| Formula | Symmetry | System | Functional | Result |
|---|---|---|---|---|
| trigonal KCu₅Te₃ | P3m1 | - | r²SCAN+rVV10 | formation enthalpy -0.15 eV atom⁻¹ |
| trigonal Li₂CeN₂ | P3̄m1 | - | r²SCAN+rVV10 | calculated energy band gap 1.44 eV |
| sample of CuI grown at 285 °C (anion share 1) with 10^15.1 Li and 10^15 Cd dopant atoms per cubic centimeter | - | - | VASP (PBEsol with hybrid band edges) | decimal logarithm of the hole number density per cubic centimetre 19.30; acceptor ionization energy 0.150 eV; decimal logarithm of the compensation charge density in cm⁻³ 17.23; log10 dopant solubility [cm^-3] 21.34; supersaturation Δμ -0.529 eV |
| orthorhombic CsAgBr₂ | Cmcm | - | r²SCAN+rVV10 | ρ_calc 5.03 g/cc; E_compound − E_competing phases -6 meV/atom; atomisation energy per atom 2.98 eV atom⁻¹ |
| 10^18.05 cm⁻³ Zn-doped GaAs from growth at 700 °C and anion share 0.7 | - | - | VASP (PBEsol with hybrid band edges) | decimal logarithm of the hole number density per cubic centimetre 17.99; log10 dopant solubility [cm^-3] 19.96; supersaturation Δμ -0.751 eV |
| (111) surface of rhodium at 285 °C | - | - | RPBE | centre of gravity of the d band -1.80 eV; minimum energy change for swapping with a second-layer atom 0.00 eV; energy of CO adsorption -1.60 eV |
| triclinic ZrSiS₄ | P1̄ | (010)-oriented surface | r²SCAN+rVV10 | surface energy γ 0.27 J/m² |
| K2NaScBr6 | P21/c | - | r²SCAN | self-trapping energy for holes 0.91 eV; self-trapped hole level depth 2.46 eV |
| electron-doped H–Si₅Ge₁–CH3 (n2D = 1.55×10¹³ cm⁻²) | - | - | Quantum ESPRESSO (PBE, charged gate) | Stark shift of Eg -221 meV |
| cubic LaNi₄Cd | F4̄3m | interstitial H | r²SCAN | H binding energy (one added atom) 0.50 eV; change in cell volume induced by one extra hydrogen atom 3.8 Å³; change in total cell magnetisation on addition of one hydrogen atom -0.82 μB |
| hexagonal PuNiAl | P6̄2m | - | r²SCAN | largest atomic magnetic moment 4.67 μB; saturation magnetization 0.00 T; magnitude of the spin polarisation P at the Fermi energy 0.0 %; FM stabilisation energy against the most favourable competing order -81 meV per magnetic atom |
| CuAl2-type titanium dinitride | - | - | GGA-PBE | volume per atom 8.4 Å³/atom |
| 10^20.7 cm⁻³ Be-doped GaSb from growth at 700 °C and anion share 1 | - | - | HSE (33% exact exchange) defect energies in mass action | decimal logarithm of the hole number density per cubic centimetre 20.45; log10 dopant solubility [cm^-3] 20.14; supersaturation Δμ 0.260 eV |
| ZnTe–CdTe alloy (10% CdTe) doped with P to 10^16.65 cm⁻³ and grown at 1000 °C, anion share 0.2 and a hydrogen partial pressure of 10^0 bar | - | - | VASP (PBEsol with hybrid band edges) | decimal logarithm of the hole number density per cubic centimetre 17.13; acceptor ionization energy 0.0452 eV; log10 dopant solubility [cm^-3] 19.35; supersaturation Δμ -1.19 eV |
| monoclinic Cu₅Hg₂Ga₅Cl₂₄ | P2 | - | r²SCAN | magnetization M 0.00 Bohr magnetons per atom |
| orthorhombic aluminum fluoride oxide (AlOF) | Fddd | - | r²SCAN | magnetization M 0.00 Bohr magnetons per atom |